Simulation summary

surface reaction Ir(cyclo[CCHCHCHCH])(cod)(ads) → Ir(cod)(ads) + cyclo[CCHCHCHCH](ads) on Ir(100), cod: 1,5-cyclooctadiene; harmonic transition-state theory on rev-vdW-DF2 (remark: this method missed its lab check on barriers; an adsorbate's ring lies on the surface, and has nearly left its metal; only an estimate, as no saddle converged); decadic logarithm of the forward rate coefficient in s⁻¹ at 200 °C: 9.3; decadic logarithm of the forward rate coefficient in s⁻¹ at 300 °C: 9.9; decadic logarithm of the forward rate coefficient in s⁻¹ at 400 °C: 10.3